Computed values

With rev-vdW-DF2, we obtain for the band of the rock of CH2 bonded to two C (mixed with the rock of CH2 bonded to C and N; the higher in wavenumber of 2 such; 2 modes per cell) at the reacting site after the step O-H* + SiMe3(NC4H8) → O-SiMe2(NC4H8)* + CH4 on a-SiO$_2$ terminated by OH at an areal density of 4.1 nm⁻² (computational cell 1.5 nm² in area) (remark: not checked against measurements; one small patch, and a learned potential made the glass; the product may have lower forms) an infrared intensity I$_⊥$ (per cell, field perpendicular to the surface plane) of 5.6 km/mol.